First-principles data

rVV10 gives MoTiS2Se2 (space group P3m1, trigonal) (+1.5% biaxial strain in the (0001) plane) a strain-induced change in total energy of 5.486 meV per atom and an average in-plane normal stress (+ tensile, − compressive) of 2.752 GPa.
CHGNet 0.3.0 (machine-learned potential) gives Li2PbMgP2O8 (space group P-3) (-1.6% uniaxial strain along [11-20]) a strain-induced change in total energy of 0.729 meV per atom and a stress along the uniaxial loading direction (positive for tension) of -1.282 GPa.
PET-OMat-S (machine-learned potential) predicts that AcN (space group P6_3mc, hexagonal) (-0.75% biaxial strain in the (0001) plane) has a strain-induced change in total energy of 0.675 meV per atom and an average in-plane normal stress (+ tensile, − compressive) of -0.568 GPa.
PET-OMAD-S (machine-learned potential) predicts that HfTi2V3N6 (space group C2/m) (-2% uniaxial strain along [001]) has a strain-induced change in total energy of 6.355 meV per atom and a stress along the uniaxial loading direction (positive for tension) of -11.41 GPa.
PET-OMAD-S+D3(BJ) (machine-learned potential) predicts that Sb2Se3 (space group Pnma, orthorhombic) (-1% biaxial strain in the (100) plane) has a strain-induced change in total energy of 1.445 meV per atom and an average in-plane normal stress (+ tensile, − compressive) of -0.922 GPa.
rigid-ion Morse (force field) predicts that MgZn3O4 (space group Amm2) (-3% uniaxial strain along [010], other dimensions held) has a strain-induced change in total energy of 6.235 meV per atom and a stress along the uniaxial loading direction (positive for tension) of -5.507 GPa.
PET-OMat-S (machine-learned potential) gives AgIn (space group P-6m2) (+3% biaxial strain in the (0001) plane) a strain-induced change in total energy of 12.46 meV per atom and an average in-plane normal stress (+ tensile, − compressive) of 2.139 GPa.
PET-OMAD-S (machine-learned potential) gives PtZrSi (space group P4_222, tetragonal) (+1% uniaxial strain along [100]) a strain-induced change in total energy of 0.234 meV per atom and a stress along the uniaxial loading direction (positive for tension) of 0.470 GPa.
MACE-MPA-0 (machine-learned potential) predicts that Ti2ZrHfS8 (space group Cmm2, orthorhombic) (+2% biaxial strain in the (001) plane, other dimensions held) has a strain-induced change in total energy of 8.759 meV per atom and an average in-plane normal stress (+ tensile, − compressive) of 3.126 GPa.
GFN1-xTB (tight binding) gives W4SSe7 (space group P3m1, trigonal) (+2.4% uniaxial strain along [1-100]) a strain-induced change in total energy of 5.667 meV per atom and a stress along the uniaxial loading direction (positive for tension) of 3.957 GPa.
DFT (PBEsol) gives Al2AsPO8 (space group I-4, tetragonal) (+2.4% biaxial strain in the (001) plane) a strain-induced change in total energy of 1.419 meV per atom and an average in-plane normal stress (+ tensile, − compressive) of 0.816 GPa.
DFT (PBE) predicts that MnP-type PdGe (-2.25% uniaxial strain along [001], other dimensions held) has a strain-induced change in total energy of 5.155 meV per atom and a stress along the uniaxial loading direction (positive for tension) of -4.359 GPa.
MACE-MPA-0 (machine-learned potential) gives Nb3Ta2C2N3 (space group Amm2, orthorhombic) (+1.2% biaxial strain in the (001) plane) a strain-induced change in total energy of 6.412 meV per atom and an average in-plane normal stress (+ tensile, − compressive) of 7.480 GPa.
r2SCAN+rVV10 gives GaIn3Se2S2 (space group P3m1, trigonal) (-1% biaxial strain in the (0001) plane) a strain-induced change in total energy of 1.836 meV per atom and an average in-plane normal stress (+ tensile, − compressive) of -1.066 GPa.
DFT-LDA gives Pb3SSe2 (space group C2/m, monoclinic) (+3.6% biaxial strain in the (001) plane) a strain-induced change in total energy of 17.21 meV per atom and an average in-plane normal stress (+ tensile, − compressive) of 2.830 GPa.
PET-OMat-S (machine-learned potential) gives ZnCdSSe (space group P3m1, trigonal) (-0.75% biaxial strain in the (0001) plane) a strain-induced change in total energy of 0.800 meV per atom and an average in-plane normal stress (+ tensile, − compressive) of -0.691 GPa.
PET-MAD-S 1.6 (machine-learned potential) predicts that SnPbSTe (space group C2/m, monoclinic) (+0.5% uniaxial strain along [010]) has a strain-induced change in total energy of 0.112 meV per atom and a stress along the uniaxial loading direction (positive for tension) of 0.239 GPa.
MACE-MPA-0 (machine-learned potential) gives RuCo2NiSi8 (space group R3m) (-1% uniaxial strain along [0001]) a strain-induced change in total energy of 0.691 meV per atom and a stress along the uniaxial loading direction (positive for tension) of -1.639 GPa.
r2SCAN meta-GGA gives Al2NP (space group P3m1, trigonal) (+2.25% shear strain between [0001] and [1-100]) a strain-induced change in total energy of 1.349 meV per atom and a shearing stress (τ) of 1.277 GPa.
r2SCAN meta-GGA gives Nb2AlScO8 (space group C222, orthorhombic) (+1.2% biaxial strain in the (010) plane) a strain-induced change in total energy of 3.377 meV per atom and an average in-plane normal stress (+ tensile, − compressive) of 3.829 GPa.
PET-OMat-S (machine-learned potential) predicts that AgIrMoW (space group Pmm2, orthorhombic) (-0.8% uniaxial strain along [100]) has a strain-induced change in total energy of 1.019 meV per atom and a stress along the uniaxial loading direction (positive for tension) of -2.687 GPa.
DFT (PBEsol) gives SiGe15 (space group P3m1) (+2% biaxial strain in the (0001) plane, other dimensions held) (remark: doubtful) a strain-induced change in total energy of 9.171 meV per atom.
PBE+D3 gives Sn3SSe5 (space group R3) (+0.75% biaxial strain in the (0001) plane) a strain-induced change in total energy of 1.053 meV per atom and an average in-plane normal stress (+ tensile, − compressive) of 0.822 GPa.
DFT (PBE) predicts that Ti3Ta3Ru4Cu2 (space group P-3m1) (+2.4% biaxial strain in the (0001) plane) has a strain-induced change in total energy of 17.19 meV per atom and an average in-plane normal stress (+ tensile, − compressive) of 7.343 GPa.
DFT (PBE) gives W6Ag (space group Fmmm) (-0.8% biaxial strain in the (100) plane) (remark: doubtful) a strain-induced change in total energy of 2.549 meV per atom.
PBE+D3 gives Al4P2AsSb (space group P-42m, tetragonal) (-3.6% uniaxial strain along [110]) a strain-induced change in total energy of 10.74 meV per atom and a stress along the uniaxial loading direction (positive for tension) of -4.096 GPa.
DFT (PBE) gives PdLi2H4 (space group I4/mmm, tetragonal) (+3% biaxial strain in the (001) plane, other dimensions held) a strain-induced change in total energy of 3.944 meV per atom and an average in-plane normal stress (+ tensile, − compressive) of 2.404 GPa.
rev-vdW-DF2 gives 1T-SnSe2 (space group P-3m1) (-1.5% biaxial strain in the (0001) plane) a strain-induced change in total energy of 3.940 meV per atom and an average in-plane normal stress (+ tensile, − compressive) of -1.604 GPa.
SevenNet-l3i5 (machine-learned potential) gives Zn3Mg2O5 (space group Cm, monoclinic) (+0.5% uniaxial strain along [100]) a strain-induced change in total energy of 0.148 meV per atom and a stress along the uniaxial loading direction (positive for tension) of 0.770 GPa.
DFT (PBE) predicts that Mo2Ti2CN3 (space group P3m1, trigonal) (-0.5% uniaxial strain along [0001]) has a strain-induced change in total energy of 0.521 meV per atom and a stress along the uniaxial loading direction (positive for tension) of -3.157 GPa.
PET-OMat-S (machine-learned potential) predicts that ZnMgO2 (space group R-3m, rhombohedral) (+2% biaxial strain in the (0001) plane) has a strain-induced change in total energy of 7.930 meV per atom and an average in-plane normal stress (+ tensile, − compressive) of 6.252 GPa.
PET-OMat-S (machine-learned potential) gives FeCu5Se6 (space group P3m1, trigonal) (+1.5% biaxial strain in the (0001) plane) a strain-induced change in total energy of 2.881 meV per atom and an average in-plane normal stress (+ tensile, − compressive) of 1.539 GPa.